Simulation summary

rev-vdW-DF2 gives AlB$_3$N$_3$P (space group #44) a longest distance from N to its first shell of neighbours of 1.453 Å.

DFT (PBE) gives Al$_4$N$_3$P (space group #6) ((001) in-plane biaxial strain of +1%) a longest distance from N to its first shell of neighbours of 2.028 Å and a strain normal to the (001) plane of -0.664 %.

PBE+D3(BJ) gives Al$_3$B$_5$N$_8$ (space group #6) (under 2 GPa) a longest distance from N to its first shell of neighbours of 1.601 Å and a change in volume of -4.996 %.

DFT (PBEsol) predicts that γ-P$_3$N$_5$ (space group #44) (-2.4% axial strain in the [001] direction) has a longest distance from N to its first shell of neighbours of 1.747 Å and a mean transverse strain of 0.188 %.

DFT (PBEsol) gives Sn$_3$Ge$_2$SiN$_8$ (space group #12) (+1% axial strain in the [001] direction) a longest distance from N to its first shell of neighbours of 2.146 Å and a mean transverse strain of -0.245 %.

DFT (PBE) predicts that Ti$_5$Nb$_2$N$_7$ (space group #12) ((010) in-plane biaxial strain of +0.75%) has a longest distance from N to its first shell of neighbours of 2.206 Å and a strain normal to the (010) plane of -0.507 %.

DFT (PBE) gives Nb5C2N3 (space group Immm) (-2.4% biaxial strain in the (001) plane) a longest distance from N to its first shell of neighbours of 2.282 Å and a strain normal to the (001) plane of 2.474 %.

DFT (PBEsol) predicts that Ge3Si3N8 (space group C2) (-3% uniaxial strain along [001]) has a longest distance from N to its first shell of neighbours of 1.871 Å and a mean transverse strain of 1.063 %.

DFT (PBEsol) predicts that ordered Ta$_{0.5}$Nb$_{0.5}$N (space group #25) (under 3 GPa) has a longest distance from N to its first shell of neighbours of 2.227 Å and a change in volume of -0.843 %.

DFT (PBE) predicts that BaCeNCl$_3$ (space group #46) ((001) in-plane biaxial strain of +1.2%) has a longest distance from N to its first shell of neighbours of 2.122 Å and a strain normal to the (001) plane of -0.878 %.

DFT (PBE) gives Hf$_3$Ti$_4$N$_7$ (space group #71) a longest distance from N to its first shell of neighbours of 2.265 Å.

DFT (PBE) predicts that ZrCr$_3$N$_4$ (space group #65) (under 9 GPa) has a longest distance from N to its first shell of neighbours of 2.198 Å and a change in volume of -3.625 %.

DFT (r2SCAN) predicts that HfTiN (space group #31) (+0.8% axial strain in the [010] direction) has a longest distance from N to its first shell of neighbours of 2.220 Å and a mean transverse strain of -0.338 %.

DFT (PBE) gives ordered In$_{0.25}$Ga$_{0.75}$N (space group #38) a longest distance from N to its first shell of neighbours of 2.138 Å.

DFT (PBE) gives HfWMo₂N₄ (space group P2/m, No. 10) (+1% (100) biaxial strain) a longest distance from N to its first shell of neighbours of 2.265 Å and a strain normal to the (100) plane of -0.688 %.

DFT (PBEsol) gives HfTi5N6 (space group C2/m) (-1.6% uniaxial strain along [100]) a longest distance from N to its first shell of neighbours of 2.179 Å and a mean transverse strain of 0.389 %.